First-principles data

| Crystal | Symmetry | System | Method | Lowest ω_opt(Γ) (< 0 if imaginary) [cm^-1] |
|---|---|---|---|---|
| C12H14Ru | P212121 | at 1.5 GPa | PET-OMAD-S+D3(BJ) (machine-learned potential) | 45.00 |
| C10H12O8 | P-1 | - | PET-OMat-S+D3(BJ) (machine-learned potential) | 53.99 |
| Mg5BeNiS8 | Immm | - | PBEsol | -191.5 |
| Rb3SeTe3V | R3m | - | PET-OMat-S (machine-learned potential) | 33.99 |
| Cd2HgSSe2 | P-3m1 | - | PET-OMAD-S (machine-learned potential) | -36.94 |
| Ba2YNbO6 | Fm-3m | - | r²SCAN | -79.56 |
| Al2GaP3 | P3m1 | +1.6% uniaxial strain along [0001] | r²SCAN | 89.80 |
| YNiIn | C2/m | - | PET-OMat-S (machine-learned potential) | 72.83 |
| Rh3Ru5 | I-4m2 | - | PET-OMAD-S (machine-learned potential) | 134.4 |
| CoFePt5 | R3m | - | EAM (force field) | 34.20 |
| AlIn2N4Sc | P4/mmm | - | SevenNet-l3i5 (machine-learned potential) | -272.2 |
| Al5Co4W | P4/mmm | - | PBEsol | 79.12 |